Calculated properties

Within r2SCAN+rVV10, monoclinic SbSe2 (No. 12) is found to have a volumetric mass density of 5.79 g/cm³ and an E_coh of 2.96 eV atom⁻¹.

orthorhombic Ta3Be12C10 (No. 25) was studied in r²SCAN, where its heat of formation equals -0.21 eV atom⁻¹.

rhombohedral Si2O3F2 (No. 166) was studied in r²SCAN, where its net magnetic moment μ equals 0.00 μB per atom.

hexagonal FeScO3 (No. 185) was studied in r2SCAN+U, where its magnetisation with non-collinear order allowed equals 0.00 T and its m_net per magnetic atom (spins free to rotate) equals 0.00 μB.

Within r2SCAN+rVV10, monoclinic Fr3NaPt2BiSb3 (No. 6) is found to have a heat of formation of -0.49 eV atom⁻¹.

trigonal Ni3AlO6 (No. 164) was studied in r²SCAN (remark: the magnetic order is undecided), where its max. atomic moment equals 1.62 μB, its magnetization equals 0.36 T, its absolute spin polarisation at the Fermi level equals 100 % and its magnetic energy difference ΔE = E_other − EFM (lowest-energy other order) equals 1 meV per magnetic atom.

Within r²SCAN, monoclinic CaMgCoSnS4 (No. 6) is found to have a max. atomic moment of 2.33 μB and a magnetic energy difference ΔE = E_other − EFM (lowest-energy other order) of -150 meV per magnetic atom.

Within r²SCAN, the (110) surface plane of cattierite (CoS2) is found to have a surface energy per unit area of 0.93 J/m^2.

MnNbP2O6 (P1) was studied in r2SCAN+U+rVV10, where its volume per atom equals 12.3 A^3/atom.

Within r²SCAN, tetragonal TbFeC (No. 131) is found to have a heat of formation of -0.28 eV atom⁻¹.

Within r²SCAN, monoclinic MnFeB (No. 15) is found to have a G-modulus of 140 GPa and a Young's modulus E of 336 GPa.

Within r²SCAN, tetragonal ordered Sn0.375Ge0.625 (No. 121) is found to have a theoretical energy band gap of 0.00 eV.

Within r²SCAN, Ni2GaAs (Pmn21) is found to have a volume per atom of 13.4 A^3/atom.

rhombohedral BeB12N2 (No. 166) was studied in diffusion Monte Carlo on cohesion (with LDA's fixed nodes, against r2SCAN), where its cohesive energy correction ΔE_coh from diffusion quantum Monte Carlo equals -0.14 eV atom⁻¹.

Within r²SCAN, tetragonal YCoC (No. 131) is found to have a max. atomic moment of 1.34 μB, a magnetization of 0.00 T, an absolute spin polarisation at the Fermi level of 0.00 % and a magnetic energy difference ΔE = E_other − EFM (lowest-energy other order) of -70 meV per magnetic atom.

Within HSE06 with spin-orbit coupling, monoclinic Tl3SrBiTe4 (No. 8) is found to have an offset of the lowest direct bandgap above the fundamental bandgap (HSE06 hybrid functional with spin–orbit interaction) of 0.07 eV and a HSE06 energy gap without minus with spin-orbit interaction of 0.66 eV.